The removal of one surface atom as Pd(g) on initially bare Pd(111), after adsorbing 11.4 H per nm² (0.79 nm² cell) was studied in rev-vdW-DF2//r2SCAN+rVV10 (remark: not checked against measurements; an upper bound; its electronic state is in doubt; r2SCAN+rVV10's magnetism here may be an artefact), where its removal energy (at the easiest site found, with any ligands taken from the surface) equals 5.06 eV.
The removal of one surface atom as LaF3(g) on rearranged hydroxylated hexagonal La2O3(0001) surface with OH groups, after substitution of F for 7.5 OH per nm² (1.20 nm² cell) was studied in RPBE//r2SCAN+rVV10 (remark: not checked against measurements; an upper bound), where its removal energy (at the easiest site found, with any ligands taken from the surface) equals 4.02 eV.
Within r2SCAN+rVV10, the removal of one surface atom as H2O(g) on initially clean (10-10) facet of wurtzite-phase ZnO with HCl adsorbed to an areal density of 6.0 × 10¹⁴ cm⁻² (1.34 nm² cell) (remark: not checked against measurements; an upper bound) is found to have a removal energy (at the easiest site found, with any ligands taken from the surface) of 1.29 eV.
The removal of one surface atom as NH3(g) on β-Si3N4(0001) with 0.7 HF/nm² adsorbed on a surface initially bearing 6.0 F/nm² and 6.0 NH/nm² (1.50 nm² cell) was studied in r2SCAN+rVV10 (remark: not checked against measurements; an upper bound), where its removal energy (at the easiest site found, with any ligands taken from the surface) equals 6.96 eV.